DFT results

According to SevenNet-l3i5 (machine-learned potential), a 2D form of NbMoS4 (in-plane strain: +4%, biaxial) has an energy difference ΔE with respect to the unstrained lattice of 42.13 meV atom⁻¹ and an average in-plane stress (tensile positive) of 5.117 N/m.
According to MACE-MPA-0 (machine-learned potential), MoRuCo (space group Amm2, orthorhombic) ((001) biaxial strain, ε = -0.5%) has an energy difference ΔE with respect to the unstrained lattice of 0.972 meV atom⁻¹ and a mean in-plane stress σ_∥ (positive = tensile) of -2.316 GPa.
At the MEAM (force field) level, Pd2Cu13 (space group P-1, triclinic) (under biaxial strain of +3% in the (001) plane, other dimensions fixed) shows an energy difference ΔE with respect to the unstrained lattice of 20.18 meV atom⁻¹ and a mean in-plane stress σ_∥ (positive = tensile) of 8.323 GPa.
At the MACE-MPA-0 (machine-learned potential) level, RuCo5Cu2 (space group Immm, orthorhombic) (shear strain of +4.5% between the [001] and [100] directions) shows an energy difference ΔE with respect to the unstrained lattice of 9.106 meV atom⁻¹ and a τ of 5.565 GPa.
At the DFT (PBEsol) level, Zr3InN (space group Pm-3m, cubic) (under uniaxial strain of -3% in the [001] direction, other dimensions fixed) (remark: doubtful) shows an energy difference ΔE with respect to the unstrained lattice of 8.838 meV atom⁻¹.
At the DFT (r2SCAN) level, W4Ru2CoCu (space group Amm2, orthorhombic) (under uniaxial strain of -2% in the [001] direction) (remark: doubtful) shows an energy difference ΔE with respect to the unstrained lattice of 5.952 meV atom⁻¹.
At the PET-MAD-S 1.6 (machine-learned potential) level, La3Cu (space group Pnma, orthorhombic) ((001) biaxial strain, ε = -0.75%) shows an energy difference ΔE with respect to the unstrained lattice of 0.478 meV atom⁻¹ and a mean in-plane stress σ_∥ (positive = tensile) of -0.344 GPa.
At the DFT (PBEsol) level, Ni3Si4 (space group C2/m) (+1.2% biaxial strain in the (010) plane) shows an energy difference ΔE with respect to the unstrained lattice of 3.118 meV atom⁻¹ and a mean in-plane stress σ_∥ (positive = tensile) of 3.292 GPa.
According to PET-OMAD-S (machine-learned potential), orthorhombic WP (under uniaxial strain of +1.5% in the [010] direction) has an energy difference ΔE with respect to the unstrained lattice of 2.386 meV atom⁻¹ and a uniaxial tensile stress (negative in compression) of 3.534 GPa.
According to non-SCC DFTB (tight binding), high quartz (SiO2) (under uniaxial strain of -0.8% in the [0001] direction) has an energy difference ΔE with respect to the unstrained lattice of 0.249 meV atom⁻¹ and a uniaxial tensile stress (negative in compression) of -0.760 GPa.
At the SevenNet-l3i5 (machine-learned potential) level, TiCo5Al4 (space group P4/mmm) (+3% uniaxial strain along [110]) shows an energy difference ΔE with respect to the unstrained lattice of 6.452 meV atom⁻¹ and a uniaxial tensile stress (negative in compression) of 5.774 GPa.
According to PET-OMat-S (machine-learned potential), TiCo4Al3 (space group P4/mmm, tetragonal) ((110) biaxial strain, ε = +1.2%) has an energy difference ΔE with respect to the unstrained lattice of 3.278 meV atom⁻¹ and a mean in-plane stress σ_∥ (positive = tensile) of 3.544 GPa.
At the MACE-MPA-0 (machine-learned potential) level, Ta2Mn3Al (space group P4/mmm) (-2.4% biaxial strain in the (110) plane) shows an energy difference ΔE with respect to the unstrained lattice of 20.55 meV atom⁻¹ and a mean in-plane stress σ_∥ (positive = tensile) of -10.48 GPa.
At the MACE-MPA-0 (machine-learned potential) level, Cd5ZnS3Se3 (space group P3m1, trigonal) ((10-10) biaxial strain, ε = -2.25%) shows an energy difference ΔE with respect to the unstrained lattice of 5.726 meV atom⁻¹ and a mean in-plane stress σ_∥ (positive = tensile) of -1.492 GPa.
According to DFT (r2SCAN), NaInO2 (space group R-3m) (-2.4% uniaxial strain along [1-100]) has an energy difference ΔE with respect to the unstrained lattice of 4.691 meV atom⁻¹ and a uniaxial tensile stress (negative in compression) of -4.942 GPa.
According to MACE-MPA-0 (machine-learned potential), MnPd3Zn4 (space group P4/mmm, tetragonal) ((001) biaxial strain, ε = -1%) has an energy difference ΔE with respect to the unstrained lattice of 0.344 meV atom⁻¹ and a mean in-plane stress σ_∥ (positive = tensile) of -0.351 GPa.
At the PET-OMat-S (machine-learned potential) level, InGa2 (space group I4/mmm, tetragonal) (under biaxial strain of +3% in the (001) plane, other dimensions fixed) shows an energy difference ΔE with respect to the unstrained lattice of 11.14 meV atom⁻¹ and a mean in-plane stress σ_∥ (positive = tensile) of 2.455 GPa.
At the PET-OMat-S+D3(BJ) (machine-learned potential) level, Sr2Ca2AsBiO (space group I4mm, tetragonal) ((110) biaxial strain, ε = -1.5%) shows an energy difference ΔE with respect to the unstrained lattice of 4.394 meV atom⁻¹ and a mean in-plane stress σ_∥ (positive = tensile) of -1.853 GPa.
At the MACE-MPA-0 (machine-learned potential) level, HfZr2Co9 (space group R-3m, rhombohedral) ((0001) biaxial strain, ε = -1%) shows an energy difference ΔE with respect to the unstrained lattice of 2.538 meV atom⁻¹ and a mean in-plane stress σ_∥ (positive = tensile) of -3.124 GPa.
At the DFT (r2SCAN) level, GaBN2 (space group P-4m2, tetragonal) (under uniaxial strain of +2% in the [110] direction, other dimensions fixed) shows an energy difference ΔE with respect to the unstrained lattice of 4.107 meV atom⁻¹ and a uniaxial tensile stress (negative in compression) of 8.308 GPa.
At the MACE-MPA-0 (machine-learned potential) level, Co3Pt2 (space group P-3m1, trigonal) ((0001) biaxial strain, ε = -1.5%) shows an energy difference ΔE with respect to the unstrained lattice of 8.794 meV atom⁻¹ and a mean in-plane stress σ_∥ (positive = tensile) of -7.402 GPa.
According to PET-OMAD-S (machine-learned potential), PbSnTeSe (space group Pmm2, orthorhombic) (under uniaxial strain of -0.5% in the [100] direction) has an energy difference ΔE with respect to the unstrained lattice of 0.077 meV atom⁻¹ and a uniaxial tensile stress (negative in compression) of -0.164 GPa.
At the rev-vdW-DF2 level, SbSe2 (space group C2/m, monoclinic) ((001) biaxial strain, ε = +1%) shows an energy difference ΔE with respect to the unstrained lattice of 0.743 meV atom⁻¹ and a mean in-plane stress σ_∥ (positive = tensile) of 0.464 GPa.
At the DFT (r2SCAN) level, La5Ag4Cd (space group P4/mmm, tetragonal) (under biaxial strain of +2% in the (001) plane, other dimensions fixed) (remark: doubtful) shows an energy difference ΔE with respect to the unstrained lattice of 7.326 meV atom⁻¹.
At the PET-OMat-S (machine-learned potential) level, Co4RhNiAl6 (space group Imm2) (+0.5% uniaxial strain along [001]) shows an energy difference ΔE with respect to the unstrained lattice of 0.210 meV atom⁻¹ and a uniaxial tensile stress (negative in compression) of 1.112 GPa.
At the PET-OMAD-S (machine-learned potential) level, Ta2Cr3C2N3 (space group P3m1, trigonal) ((0001) biaxial strain, ε = -0.75%) shows an energy difference ΔE with respect to the unstrained lattice of 2.300 meV atom⁻¹ and a mean in-plane stress σ_∥ (positive = tensile) of -5.361 GPa.
According to PET-OMAD-S (machine-learned potential), ZrW2TiC4 (space group C2/m, monoclinic) ((001) biaxial strain, ε = +2.4%) has an energy difference ΔE with respect to the unstrained lattice of 21.32 meV atom⁻¹ and a mean in-plane stress σ_∥ (positive = tensile) of 12.86 GPa.
According to PET-OMAD-S (machine-learned potential), Al3Mo2Cu (space group P4/mmm, tetragonal) (under biaxial strain of +2% in the (001) plane, other dimensions fixed) has an energy difference ΔE with respect to the unstrained lattice of 11.02 meV atom⁻¹ and a mean in-plane stress σ_∥ (positive = tensile) of 5.819 GPa.
According to PET-OMat-S+D3(BJ) (machine-learned potential), Ga5Al3TeSe7 (space group P3m1, trigonal) ((0001) biaxial strain, ε = -1.5%) has an energy difference ΔE with respect to the unstrained lattice of 3.864 meV atom⁻¹ and a mean in-plane stress σ_∥ (positive = tensile) of -1.696 GPa.
At the MACE-MPA-0 (machine-learned potential) level, Cs2TcF6 (space group P-3m1, trigonal) (shear strain of +2.25% between the [1-100] and [0001] directions) shows an energy difference ΔE with respect to the unstrained lattice of 0.200 meV atom⁻¹ and a τ of 0.139 GPa.
According to SevenNet-0 (machine-learned potential), PtZn7 (space group Fm-3m) (+1.5% biaxial strain in the (110) plane, other dimensions held) has an energy difference ΔE with respect to the unstrained lattice of 3.678 meV atom⁻¹ and a mean in-plane stress σ_∥ (positive = tensile) of 2.529 GPa.
According to DFT (PBEsol), LaMnPtGe2 (space group I-4m2) (-3% biaxial strain in the (001) plane, other dimensions held) (remark: doubtful) has an energy difference ΔE with respect to the unstrained lattice of 28.01 meV atom⁻¹.